HSE06 (relaxed in HSE06) run on O2 interstitial in amorphous Ga-Zn oxide with a cation ratio of Ga:Zn = 1:5, mean over sites beside voids (remark: a learned potential made the glass; not checked against measurements; it may sooner change its charge at most sites; a lower hop is often missed; one hop doesn't show how mobile it is) finished: lowest single-hop migration barrier of O2 in charge state 0 = 1.71 eV
HISS run on interstitial H near the interfaces of ZrO2 over SiO2 on Si(001), 0.4 Å into the amorphous ZrO2 from interface 2, the first interface of SiO2 with ZrO2, bonded to 1 O at charge +1, bonded to 2 Zr at charge -1 (remark: one site in one model; includes a wider rearrangement of the stack; its depth differs with its charge; the same calculation in HSE06 missed its lab check) finished: +1/-1 CTL with respect to the VBM of Si = 0.85 eV
optB88-vdW//rev-vdW-DF2 run on CH3OH* dissociating to CH3* + OH* on Rh(211) carrying 1.7 preadsorbed (Cp) per square nanometre, 1.78 nm² cell (remark: the same calculation in rev-vdW-DF2 missed its lab check on clean surfaces' barriers; the layer rearranges into a higher form than its reference, and a lower one may exist; the search may have missed a lower arrangement of the layer) finished: ETS − EIS, with the adsorbed reactant as initial state = 1.65 eV, reverse activation barrier from the separately adsorbed products = 2.52 eV, transition-state energy referenced to the vapor-phase reactant = 0.89 eV
ωB97M-V/SMD//B3LYP-D4 run on Si–Ge bond oxidation reaction between SiH(OH)2-GeH3 (cluster representation of SiGe) and the aqueous H2O2/HCl system, 3 further explicit waters, etchant at 1 mol/L, its parts already together, multistep oxidation (remark: this method missed its lab check) finished: Gibbs free energy of the product complex relative to the separated reactants at 25 °C = -471.4 kJ mol⁻¹
G0W0@ωB97X-D3(BJ)//ωB97X-D3(BJ) run on gaseous CoCp(C2Me2), name: (2-butyne)(cyclopentadienyl)cobalt (remark: not checked against measurements; a ground state's spin is unsure) finished: IE of occupied level 13, numbered from the top with degenerate levels merged = 10.4 eV, IE of occupied level 14, numbered from the top with degenerate levels merged = 10.8 eV, IE of occupied level 15, numbered from the top with degenerate levels merged = 11.5 eV, IE of occupied level 16, numbered from the top with degenerate levels merged = 12.7 eV, IE of occupied level 17, numbered from the top with degenerate levels merged = 12.7 eV, IE of occupied level 18, numbered from the top with degenerate levels merged = 13.1 eV
PBEsol on r2SCAN geometries run on cubic ruthenium monoaluminide (Pm-3m), vacancy-mediated migration of zirconium, starting from Zr on Ru's site and a vacancy of Ru, whose lowest pair has Zr moved to Al's site (remark: not checked against measurements; the host rearranges differently round the pair and the lone vacancy) finished: Eb(solute–vacancy), with Eb > 0 for attraction = 0.40 eV
r2SCAN on HSE06 geometries run on diamond-cubic Ge (Fd-3m), interstitial Zn, at the measured lattice, charge +1, spin 1/2, about Td symmetry, nucleus: Ge with 4 Ge at 2.45 to 2.51 Å and 1 Zn at 2.57 Å, 2.57 Å from the atom with the most spin, mean of 4 alike (remark: probably depends on the cell's size; the isotropic part lacks core polarization) finished: isotropic ⁷³Ge hyperfine constant = -31.4 MHz, anisotropic ⁷³Ge hyperfine coupling constant b (A∥ = a + 2b) = 0.45 MHz
r2SCAN-D4//ωB97X-D3(BJ) run on reactant-side complex (gas-phase protolysis, AlCl3 + CH3CH2OH → Al(CH3CH2O)Cl2 + HCl), singlet (remark: not checked against measurements) finished: relative enthalpy ΔH at 298 K (isolated reactants taken as zero) = -137.0 kJ mol⁻¹
DD-PBE0 on HSE06 geometries run on cubic yttrium sesquioxide, oxygen vacancy next to an aluminum atom occupying an yttrium lattice site (V_O–Al_Y), charge +1, spin 1/2, on the Y site with 6 O at a mean 2.28 Å, about C1 symmetry, nucleus: Y with 5 O at 2.20 to 2.39 Å, 4.04 Å from the atom with the most spin finished: net spin within the atom's Voronoi cell = 0.194 electrons
LC-ωPBE-D3(BJ)/SMD//B3LYP-D4 run on the aqueous cleavage of the Si-N bond of Si(NH2)F2-N(SiH3)2 (a cluster model of silicon nitride) by H2F3⁻, 3 further explicit waters, etchant at 1 mol/L, associative path (remark: this method missed its lab check; ωB97M-V's Si-N barriers are far below those from measured etch rates) finished: Gibbs free energy barrier at 25 °C (largest rise from the reactants or any preceding minimum) = 41.1 kJ mol⁻¹, log10(k_Eyring/s⁻¹) per bond at 25 °C with 1 mol/L etchant = 5.6
rev-vdW-DF2 run on hydroxylated α-quartz SiO2(0001) (9.7 geminal silanols/nm²), ordered monolayer of the aminosilane C11H19NSi (O-H* + R-SiMe2(NMe2) → O-SiMe2R* + HNMe2, R = benzyl), 3.25 molecules per nm², 2 per cell (remark: this kind of calculation missed its lab check; such tilts were far too large) finished: average cant angle of the tails, measured from the surface normal = 28.5 °
r2SCAN meta-GGA run on amorphous indium gallium oxide with an atomic In:Ga ratio of 2:1, In atom (bonded to 6 O at 2.02 to 2.57 Å), defect-free, quenched sample 5 (remark: such values missed their lab check, which had only other elements; a learned potential made the glass) finished: ¹¹⁵In quadrupolar coupling constant C_Q = -317 MHz, asymmetry parameter of the nuclear quadrupole interaction = 0.75
optB88-vdW//rev-vdW-DF2 run on reaction Ru(cymene)(chd)* + O* → Ru(chd)* + cyclo[C(CH(CH3)2)CHCHC(CH3)(O)CHCH]* on Ru(10-15) precovered with 5.9 O per nm², 1.69 nm² cell, chd: 1,3-cyclohexadiene, cymene: p-cymene (remark: the same calculation in rev-vdW-DF2 missed its lab check on clean surfaces' barriers; the layer rearranges into a higher form than its reference, and a lower one may exist; an adsorbate's ring lies on the surface, and has nearly left its metal; an adsorbed state may be short-lived; it may split as it lands; the search may have missed a lower arrangement of the layer; an earlier saddle may be higher) finished: activation energy relative to the separately adsorbed reactants = 1.94 eV
BEEF-vdW on rev-vdW-DF2 geometries run on bare Pt(111) surface, ordered monolayer of the amine C10H6F17N (R-NH2 → RNH2*, R = 1H,1H,2H,2H-perfluorodecyl) (remark: this kind of calculation missed its lab check) finished: grafting density giving the lowest per-molecule energy (of 2.5, 3 and 3.75) = 2.50 molecules/nm²
DD-r2SCAN run on fluorite calcium difluoride, fluorine self-interstitial next to a calcium vacancy (F_i–V_Ca), in its lowest form at each charge (remark: the supercell may bias an open shell's anisotropy; not checked against measurements) finished: P_min (q = 0), lowest principal value of the elastic dipole tensor Pij (P > 0 for expansion) = 3.0 eV, second-largest principal component of the elastic dipole tensor for charge state 0 (positive if the defect expands the lattice) = 7.8 eV, elastic dipole tensor, max. principal value (q = 0, > 0 for expansion) = 8.8 eV
one-shot HSE06 on r2SCAN+rVV10 orbitals and geometries run on isolated slab with 8 metal-atom layers built from bulk ferroelectric Pca21 Hf0.5Zr0.5O2 in the (001) orientation, polar axis c, Hf and Zr in alternate planes, in-plane lattice relaxed, with areas as cut, bare, faces named by its polarization as cut (remark: not checked against measurements; the film left that phase as it relaxed, and what it became depends on the search) finished: slab energy in excess of the bulk crystal divided by the total area of both surfaces = 1.100 J m⁻², excess energy over the monoclinic bulk crystal (space group P21/c) = 293.6 meV per cation
ωB97M-V/C-PCM//B3LYP-D4 run on Si–H bond of SiH2(CH3)–H, a cluster model of hydrogen-rich SiC or SiCO, cleaved by OH⁻ in water, 3 further explicit waters, etchant at 1 mol/L, associative path (remark: this method missed its lab check) finished: ΔG(separated reactants → reactant complex) at 25 °C = 33.6 kJ mol⁻¹, first transition-state free energy referenced to the reactants at infinite separation (silicon–oxygen bond formation, 25 °C) = 50.8 kJ mol⁻¹, free-energy difference at 25 °C (first intermediate, an adduct, minus separated reactants) = 42.8 kJ mol⁻¹, ΔG(isolated reactants → transition state 2) for cleavage of the Si–H bond at 25 °C = 61.3 kJ mol⁻¹, ΔG(IM2) relative to isolated reactants (bond cleaved, new group on central atom, T = 25 °C) = 37.3 kJ mol⁻¹, ΔG‡ for H transfer via TS3 measured from the separated reactants at 25 °C = 37.5 kJ mol⁻¹
RPBE on r2SCAN geometries run on TiSi2 (Cmcm), Bi migration by the vacancy mechanism, on Si's site, paired with a vacancy of Si, axes a < c < b, rich limits set by the pure elements or spontaneous vacancies, ignoring other compounds (remark: the same calculation in r2SCAN missed its lab check; diffusion in real samples may be far faster) finished: diffusion activation energy at the equilibrium vacancy concentration under Ti-rich conditions = 0.26 eV, diffusion activation energy at the equilibrium vacancy concentration under Si-rich conditions = 0.95 eV
rev-vdW-DF2 run on SiH4* + F* → SiH3* + HF* at the Si-terminated (110) facet of Mo3Si with 17.7 F per nm² already preadsorbed, 1.35 nm² cell (remark: this method missed its lab check on clean surfaces' barriers; the surface itself rearranges; it may split as it lands; the layer rearranges into a higher form than its reference, and a lower one may exist; only an estimate, as no saddle converged) finished: activation energy relative to the separately adsorbed reactants = 2.58 eV
HSE06 on r2SCAN geometries run on amorphous 1:2:1 indium-gallium-zinc oxide, Ga atom (bonded to 4 O; 3.96 Å from the defect) at interstitial H (charge -1; as a hydroxyl; nearest metals Zn at 2.3 Å, Zn at 2.4 Å, Zn at 2.6 Å, Ga at 2.8 Å and Ga at 3.5 Å) (remark: such values missed their lab check; a learned potential made the glass; metals trap two of the electrons, and in HSE06 such forms are almost never as stable as charge +1; includes a lasting rearrangement of the glass) finished: gallium-71 quadrupolar coupling C_Q = 24.9 MHz
r2SCAN+rVV10 run on interstitial B at the coincidence interface of Pnma NiSi(010) with two sheets of graphene, most stable site, one solute atom per 1.13 nm², matched at 4:21 surface cells, rotated by 12.6°, graphene strained by 2.4% and 1% (remark: an idealized interface, with no sites tried inside the graphene) finished: solute-to-nearest-Ni distance for the B solute = 1.98 Å, solute-to-nearest-Si distance for the B solute = 1.99 Å, B solute charge from Bader analysis = -0.85 e, atomic volume of the B solute (Voronoi) = 12.2 Å³
r2SCAN meta-GGA run on N dangling bond (backed by three Ga) near the interface of Si3N4 on GaN(1-100), 0.8 Å into the GaN from interface 1, Fermi level at the VBM of GaN, against H2 molecules (remark: one site in one model; the carrier is trapped on other atoms nearby; not checked against measurements) finished: formation energy of the defect in charge state 0 relative to the same site passivated by hydrogen = 2.23 eV
HSE06 hybrid DFT run on h-boron nitride (P63/mmc), beryllium atom occupying a boron lattice site next to a beryllium atom occupying a boron lattice site (Be_B–Be_B), at the measured lattice, charge +1, spin 3/2, about C1 symmetry, nucleus: B with 3 N at 1.42 to 1.45 Å, 3.12 Å from the atom with the most spin finished: nuclear quadrupole coupling constant of ¹¹B = 3.68 MHz, nuclear quadrupole coupling asymmetry η = 0.12, net spin within the atom's Voronoi cell = -0.027 electrons, atomic s spin population ρs (PAW sphere) = -0.006 electrons, l = 1 component of the spin population in the atom's PAW sphere = -0.029 electrons
r2SCAN ΔSCF on r2SCAN+rVV10 geometries run on clean Cu(100) surface, O atom (bonded to H and O, and to Cu of the surface; one of 2 alike) of intact adsorbed H2O2, coverage 0.99 per nm² (remark: at best metastable, as a reacted form is lower) finished: O 1s core-level binding energy relative to EF (calibrated against one experimental peak) = 532.30 eV
r2SCAN meta-GGA run on an extra W atom in hydrogenated amorphous silicon carbonitride (SiCN:H) with 21% H, charge +3, Fermi level at mid-gap, mean over cells' lowest sites (remark: not checked against measurements; the glass is a bond-switching model; the guest binds to a flaw of the glass in some cells; the glass settled further in some cells) finished: formation energy in the W-rich limit (bulk W reference) = 4.63 eV, solution energy relative to a free W atom = -3.30 eV
harmonic transition-state theory on rev-vdW-DF2 run on the reaction CH3CHCHC(CH3)O* → CH3CCHC(CH3)O* + H* on Al/Cu-terminated θ-CuAl2(101) (remark: this method missed its lab check on barriers; the surface itself rearranges) finished: log10 of the backward rate constant in site⁻¹ s⁻¹ at 300 °C and unit coverages = 8.2
ωB97M-V/SMD//B3LYP-D4 with no outer waters run on aqueous-phase [Ir(C2H3N3)(H2O)5]3+, octahedral, singlet, ligand bound by 1 ring N, protonated at ring N; ligand, in any protonation state: 1,2,4-triazole finished: E_HOMO = -10.223 eV, LUMO energy (may be a diffuse state) = 0.256 eV, continuum solvation energy = -1801.2 kJ mol⁻¹, magnitude of the dipole moment with the center of mass as origin = 3.86 D
HSE06 hybrid DFT run on wurtzite AlN (P63mc), Zn on Al's site next to Zn on Al's site, charge -1, spin 1/2, about Cs symmetry, nucleus: Zn with 4 N at 1.99 to 2.04 Å, part of the defect, 2.03 Å from the atom with the most spin (remark: the isotropic part lacks core polarization) finished: a_iso(⁶⁷Zn) = -30.2 MHz, axial hyperfine parameter b(⁶⁷Zn) (where A∥ = a + 2b) = 4.83 MHz
r2SCAN meta-GGA run on zinc-blende GaAs (F-43m), Si on Ga's site next to a vacancy of Ga, charge 0, Cs symmetry (remark: the ground state's spin is unsure) finished: mean Si–As distance over 4 neighbors of the defect Si atom in a 64-site cell with one k-point = 2.400 Å, total magnetic moment (spin contribution) = 2 μ_B
r2SCAN meta-GGA run on tetragonal tantalum trialuminide (I4/mmm), D022 structure, under a constant hydrostatic pressure of 8 GPa, in tension along [001], other stresses relaxed, stress and strain counted from the hydrostatic state (remark: past the first instability in r2SCAN) finished: minimum Ta–Al distance at maximum stress among atoms that are neighbors in the unstrained crystal = 2.6 Å, d_max(Ta–Al) at peak stress over pairs that are neighbors at zero strain = 3.23 Å, min. Al-Al distance at max. stress (neighbors defined at zero strain) = 2.6 Å, max. Al-Al interatomic distance at max. stress (zero-strain neighbor list) = 3.23 Å
HSE06 ΔSCF on r2SCAN+rVV10 geometries run on amorphous Ta2O5 with 4.7 OH per nm², Cl atom (bonded to Ta of the surface; accepting an H bond from O) of reacted HCl (split into Cl (on Ta) and H (on O)), coverage 0.79 per nm² (remark: its lab check passed, but had no case like this; one small patch, and a learned potential made the glass; the surface is metastable, as it has a lower form; other products may be lower) finished: BE(Cl 2p3/2) relative to E_vac of the surface prior to adsorption (single-line experimental calibration) = 202.91 eV
optB88-vdW//rev-vdW-DF2 run on reaction Ni(iPr-dad)2* → Ni(CH3CH(CH3)NCHCHNC(CH3)CH3)(iPr-dad)* + H* on Ni/Si-terminated NiSi(111) precovered with 2.6 Si per nm², 1.54 nm² cell, iPr-dad: 1,4-diisopropyl-1,4-diazabutadiene (remark: the same calculation in rev-vdW-DF2 missed its lab check on clean surfaces' barriers; DFT didn't follow the whole path; it binds differently on the clean surface) finished: ΔETS relative to the clean surface (gas-phase reference for both) = 0.04 eV